Computed values

| Formula | Space group | System | Functional | Remark | Result |
|---|---|---|---|---|---|
| rhombohedral In2Ga3As5 | R3m | (11-20) surface, 8.3 Å thick layer | optB88-vdW | - | IP 5.0 eV |
| trigonal CdZnTe2 | P3m1 | (11-20) surface, 6.6 Å thick layer | DFT-r2SCAN | - | average nearest-neighbor distance 2.652 Å; slab thickness between the outermost nuclei 4.987 Å; shortest interatomic distance 2.576 Å |
| hexagonal RbMo3Te3 | P63/m | (0001) surface, 4.6 Å thick layer | DFT-PBEsol | - | average nearest-neighbor distance 2.773 Å; slab thickness between the outermost nuclei 2.434 Å; shortest interatomic distance 2.575 Å |
| monoclinic Ga2Al3NP4 | Cm | tin at the gallium position (next to 4 P), 1 out of 6 | DFT-PBEsol | - | unit-cell parameter a 12.33 Å; b lattice parameter 3.725 Å; c 9.157 Å; ⟨d_NN⟩ (dopant site, 4-fold coordination) 2.477 Å; change in average atomic volume 1.470 % |
| monoclinic BiSb3SeTe5 | Cm | - | PBE+D4 | doubtful: the gap is so narrow that the bands may be crossed or inverted | calculated E_g^dir 0.085 eV |
| monoclinic Sb2STe2 | C2/m | (010) surface, 8.3 Å thick layer | DFT-HSE06 | doubtful: the cells may differ in a second way, such as a distortion that only some of them made, so their differences needn't come from the stated change | IP 5.4 eV |
| trigonal MgAlInTiN4 | P3m1 | - | PET-OMAD-S (machine-learned potential) | - | volume 12 Å³ per atom |
| MnCu5 | P2/m | - | SevenNet-0 (machine-learned potential) | - | G_VRH 35.51 GPa; Young's modulus E in the Hill approximation 96.03 GPa |
| post-perovskite CaIrO3 | - | neutral interstitial boron atom, 30-atom supercell | DFT (LDA) | doubtful | net spin magnetization integrated over the cell 0.000 μ_B |
| orthorhombic Au2In4Ag3Sn | Amm2 | - | DFT-PBEsol | doubtful: the cell and its end members may not have kept one structure | mixing enthalpy with respect to Fmm2 AuIn2Sn2 and Fmm2 AuIn2Ag2 18.19 meV per atom |
| Al5InN6 | C2/m | - | vdW-DF-cx | - | volume 9 Å³ per atom |
| rhombohedral BiSbS3 | R3m | freestanding sheet, 3-layer | PBE+D3(BJ) | - | calculated E_g^dir 0.531 eV |
| Pd6ZnPb | P4/mmm | neutral Pd-on-Pb antisite, 32-atom cell, from the pure elements | PET-OMAD-S (machine-learned potential) | - | E_f 1.3 eV |
| GaAlN2 | - | (11-20)-cut slab, roughly 8 angstroms thick | HSE06@PBE | - | IP 6.6 eV |
| alpha-SnO | - | freestanding sheet, 2-layer | DFT (LDA) | - | cleavage energy 0.6 J m-2 |
| tetragonal Ba3ZrHf2O9 | P4/mmm | bismuth at the hafnium position, 1 out of 4 | AM05 | doubtful | net spin magnetization integrated over the cell 0.249 μ_B; largest local magnetic moment (spin contribution) 0.050 μ_B |